Simulation summary

When a (001) slab of niobium (Nb) (film thickness 19.6 Å) is calculated with LDA, the E_surf is 2.73 J/m^2. When Nb (Im-3m) is measured, the mean surface energy is 2.1 J/m² (high temperature, printed temperature unit doubtful).

When a (001)-oriented K2NiF4-type barium orthoplumbate surface (film thickness 6.6 Å) is calculated with PET-OMAD-S (machine-learned potential), the E_surf is 0.61 J/m^2.

When a (001)-oriented ZrTa2C3 surface (space group Immm, No. 71) (film thickness 19.3 Å) is calculated with PBE, the E_surf is 3.64 J/m^2.

We ran PBE on a (100)-oriented PdNiGe2 surface (space group Pmn21, No. 31) (film thickness 7.0 Å) (remark: doubtful: it includes the strain energy of another functional's geometry) and found that its E_surf is 1.21 J/m^2.

When the (0001) surface of β-Si3N4 (space group P63/m) (7.3 Å film) is calculated with PBEsol, the E_surf is 2.92 J/m^2. As measured, Si3N4 (phase not stated) has a mean surface energy of 1.8 J/m² (powder, clean, not oxidised).

When a (010)-oriented BaPSe3 surface (space group P21/c, No. 14) (film thickness 4.1 Å) is calculated with PBEsol (remark: doubtful: it includes the strain energy of another functional's geometry), the E_surf is 0.43 J/m^2.

When a (11-20)-oriented TlVC2 surface (space group R3m, No. 160) (film thickness 3.5 Å) is calculated with PET-OMAD-S (machine-learned potential), the E_surf is 1.39 J/m^2.

We ran PBEsol on a (11-20)-oriented RuIr surface (space group P-6m2, No. 187) (film thickness 6.8 Å) and found that its E_surf is 3.70 J/m^2.

We ran MACE-MPA-0+D3(BJ) (machine-learned potential) on the (100) surface of In5P4As (space group Imm2) (8.5 Å film) and found that its E_surf is 0.73 J/m^2.

We ran PET-MAD-S 1.6 (machine-learned potential) on a (110)-oriented LiRuIn2 surface (space group Fm-3m, No. 225) (film thickness 4.5 Å) and found that its E_surf is 0.92 J/m^2.

When a (100)-oriented HfTiGa2As2 surface (space group C2, No. 5) (film thickness 8.9 Å) is calculated with r²SCAN, the E_surf is 1.22 J/m^2.

When a (110)-oriented Mg4ZnO5 surface (space group I4/m, No. 87) (film thickness 14.2 Å) is calculated with rigid-ion Morse (force field), the E_surf is 1.64 J/m^2.

We ran PBE on a (010)-oriented MgCdZnO3 surface (space group Cm, No. 8) (film thickness 5.0 Å) (remark: doubtful: it includes the strain energy of another functional's geometry) and found that its E_surf is 1.02 J/m^2.

When a (110) slab of platinum (Pt) (film thickness 9.7 Å) is calculated with PBE (remark: doubtful: it includes the strain energy of another functional's geometry), the E_surf is 1.85 J/m^2. Experiment gives Pt (Fm-3m) a mean surface energy of 2.28 J/m² (at the melting point).

We ran PBE on a (110)-oriented zircon-type lutetium orthovanadate surface (space group I41/amd, No. 141) (film thickness 10.0 Å) and found that its E_surf is 0.73 J/m^2.

When a (11-20)-oriented InGaTe2 surface (space group R-3m, No. 166) (film thickness 4.3 Å) is calculated with vdW-DF-cx, the E_surf is 0.33 J/m^2.